Computed values

Formula	Symmetry	System	Functional	⟨σ$_∥$⟩ (tension positive) [GPa]
intermetallic Au$_2$CuSn$_3$	Cm, no. 8	-3% biaxial strain in the (010) plane, other dimensions held	r²SCAN	-7.085